Calculated properties

With r2SCAN, we obtain for Ag7In2Sn2 [C2/m] a real permittivity ε′ at 633 nm of -19 and an ε_2 at 633 nm of 20.

Calculations on ZnGa6Sn2 [C2/m] with r2SCAN yield an average partial charge on zinc by Bader partitioning of -0.12 e, an average partial charge on gallium by Bader partitioning of 0.04 e and an average partial charge on tin by Bader partitioning of -0.06 e.

Calculations on NaNpTiO5 [C2/c] with r2SCAN shifted to the HSE06 gap yield a long-wavelength limit of the optical refractive index n_∞ of 1.93, a high-frequency relative permittivity of 3.74, an optical constant n at 589 nm of 2.00, a double refraction at long wavelengths of 0.117, a Δn at 589 nm of 0.162 and a constringence of 16.

Calculations on Fe2Pd8Te [C2/m] with r2SCAN yield a N(E_F) of 0.60 per eV per atom.